Simulation summary

According to N12, ZrVMo2N4 [P2/m] (ordered P2/m structure with 67% unlike-atom pairs) (remark: doubtful: it includes the strain energy of another functional's geometry) has an energy per atom referenced to the P2/m-ordered phase with 44% unlike pairs of -4.366 meV/atom.